## gaseous P(NMe2)2
PBE0-D3(BJ) results
central-atom-to-ligand P-N distance: 1.698 Å
intrinsic atomic orbital partial charge on the central phosphorus: 0.49 e
Q_Bader of the central P: 1.34 e